PET-OMat-S (machine-learned potential) predicts that Ni4InGe [#187] has a K_0 of 158 GPa.
PBE0@PBE gives LiSbS2 [#166] ([11-20] axis strained by +2%, remaining dimensions unchanged) a computed lowest direct bandgap of 2.017 eV.